Y₆SnGeC₂ (Fm3̄m, No. 225) by r²SCAN → lattice constant a 9.700 Å, density 5.449 g/cm³, mean distance to the nearest neighbour 2.626 Å
TaNbCo₃Cu (R3m, No. 160), (0001) plane strained biaxially by +3% by r²SCAN → lattice constant a 4.933 Å, lattice constant c 11.20 Å, density 10.86 g/cm³, mean distance to the nearest neighbour 2.463 Å, shortest distance from Nb to its first shell of neighbours 2.667 Å, longest distance from Nb to its first shell of neighbours 2.972 Å
Mg₂CdO₃ (Immm, No. 71) by r²SCAN → lattice constant a 3.082 Å, lattice constant b 4.441 Å, lattice constant c 9.380 Å, density 5.407 g/cm³, mean distance to the nearest neighbour 2.113 Å, mean distance from Cd to its 6 nearest neighbours 2.288 Å
YTaC₂ (R3̄m, No. 166) by r²SCAN → lattice constant a 3.297 Å, lattice constant c 16.77 Å, density 9.275 g/cm³, mean distance to the nearest neighbour 2.311 Å
Nb₂PtAl₃ (Cmmm, No. 65), (001) plane strained biaxially by -1% by r²SCAN → lattice constant a 3.599 Å, lattice constant b 12.14 Å, lattice constant c 4.319 Å, density 8.126 g/cm³, mean distance to the nearest neighbour 2.683 Å, shortest distance from Pt to its first shell of neighbours 2.663 Å
W₂IrNi (Pmm2, No. 25), -3% [100] uniaxial strain by r²SCAN → lattice constant a 2.646 Å, lattice constant b 4.373 Å, lattice constant c 4.799 Å, density 18.50 g/cm³, mean distance to the nearest neighbour 2.646 Å, shortest distance from W to its first shell of neighbours 2.646 Å
CaTi₂Ir₂ (I4/mmm, No. 139) by PBEsol → lattice constant a 4.195 Å, lattice constant c 10.79 Å, density 9.100 g/cm³, mean distance to the nearest neighbour 2.666 Å
Ta4CoSi (I422) by r²SCAN → lattice constant a 6.155 Å, lattice constant c 4.973 Å, density 14.29 g/cm³, mean distance to the nearest neighbour 2.579 Å